compound, space group, theory, result
Sr2MnGeSe5, Cmc21, r2SCAN+rVV10, band center ε_4p − EF of occupied Se states -2.59 eV
Tl3Bi2TiTe6, C2/m, r2SCAN+rVV10, net magnetization 0.08 μ_B/atom